According to rev-vdW-DF2, the band of the bend of OH bonded to Si (mixed with the Si-O stretch of OH bonded to Si; the lower in wavenumber of 2 such; 3 modes per cell) at the reacting site after the step O-H* + Hf(OMe)4 → O-Hf(OMe)3* + MeOH on hydroxylated α-cristobalite SiO₂(101) (single silanols, 4.9 OH/nm²) (in-plane cell area of 1.6 nm²) (remark: such values missed their lab check in r2SCAN+rVV10; the product may have lower forms) has an ω_harm (intensity-weighted mean) of 881 cm^-1.